## (100)-oriented BaO$_{17}$Si$_{5}$Y$_{4}$ surface (P2$_{1}$/m, No. 11)
r²SCAN results
specific surface energy: 1.2 J/m^2

## (111)-oriented pyrochlore Ce$_{2}$Nd$_{2}$O$_{7}$ surface
r²SCAN results
specific surface energy: 0.7 J/m^2

## (321)-oriented A15 Cr$_{3}$Si surface
r²SCAN results
specific surface energy: 2.5 J/m^2

## YAlGeO5 (Pbam), (201) surface
r²SCAN results
specific surface energy: 1.3 J/m^2

## (0001)-oriented triple perovskite Ba$_{3}$CoNb$_{2}$O$_{9}$ surface
r²SCAN results
remark: may be polar
specific surface energy: 1.4 J/m^2

## (01$\bar{1}$2)-oriented O$_{9}$Sc$_{4}$V$_{2}$ surface (P$\bar{3}$c1, No. 165)
r²SCAN results
specific surface energy: 1.3 J/m^2

## (111)-oriented CrSiZr surface (Pnma, No. 62)
r²SCAN results
specific surface energy: 2.2 J/m^2

## (10$\bar{1}$1)-oriented BaPd$_{3}$Sn$_{2}$ surface (P6mm, No. 183)
r²SCAN results
specific surface energy: 0.7 J/m^2

## (2$\bar{1}$0)-oriented Ag$_{7}$Ga$_{8}$NaS$_{8}$Se$_{8}$ surface (P1, No. 1)
r²SCAN results
specific surface energy: 0.4 J/m^2

## Ga2TeSe2 (Cc), (100) surface
r2SCAN+rVV10 results
specific surface energy: 0.5 J/m^2

## (01$\bar{1}$2)-oriented AsBiGeZn surface (R3m, No. 160)
r2SCAN+rVV10 results
specific surface energy: 0.2 J/m^2

## (10$\bar{1}$1)-oriented CaCu5-type Fe$_{5}$Y surface
r²SCAN results
specific surface energy: 2.0 J/m^2

## (12$\bar{1}$)-oriented LaO$_{12}$Sc$_{4}$Y$_{3}$ surface (Pm, No. 6)
r²SCAN results
specific surface energy: 1.3 J/m^2

## (001)-oriented BiLaOSe$_{2}$ surface (P4/nmm, No. 129)
r2SCAN+rVV10 results
specific surface energy: 0.3 J/m^2

## (211)-oriented ordered CdTe$_{0.2}$S$_{0.8}$ surface (I$\bar{4}$, No. 82)
r²SCAN results
specific surface energy: 0.6 J/m^2

## (111)-oriented Be$_{16}$SeTe$_{31}$Zn$_{16}$ surface (Imm2, No. 44)
r²SCAN results
specific surface energy: 0.3 J/m^2

## (101)-oriented calcium ferrite-type O$_{4}$Sc$_{2}$Sr surface
r²SCAN results
specific surface energy: 1.5 J/m^2

## (110)-oriented Ni$_{9}$Sr$_{2}$Zn surface (Cmmm, No. 65)
r²SCAN results
specific surface energy: 1.4 J/m^2

## (011)-oriented Bi$_{3}$O$_{7}$Pt surface (C222$_{1}$, No. 20)
r2SCAN+rVV10 results
specific surface energy: 0.9 J/m^2

## (210)-oriented AuInMg surface (F$\bar{4}$3m, No. 216)
r²SCAN results
specific surface energy: 0.9 J/m^2

## Ho2InSe (P4/nmm), (210) surface
r²SCAN results
remark: perhaps lowered by a distortion
specific surface energy: 0.7 J/m^2

## (10$\bar{1}$2)-oriented Ca$_{2}$PPt$_{8}$ surface (P$\bar{6}$m2, No. 187)
r²SCAN results
specific surface energy: 1.4 J/m^2

## (010)-oriented GeO$_{16}$Ti$_{7}$ surface (P1, No. 1)
r²SCAN results
specific surface energy: 1.2 J/m^2

## (110)-oriented Pt$_{6}$SbZn surface (Fm$\bar{3}$m, No. 225)
PBEsol results
specific surface energy: 1.8 J/m^2